Calculated properties

Ca4Ga2In2NP3 (space group I4mm) / HSE06 hybrid DFT (remark: doubtful: it includes the strain energy of another functional's geometry) / mixing enthalpy with respect to P4mm Ca2InGaN2 and P4mm Ca2InGaP2: 46.60 meV atom⁻¹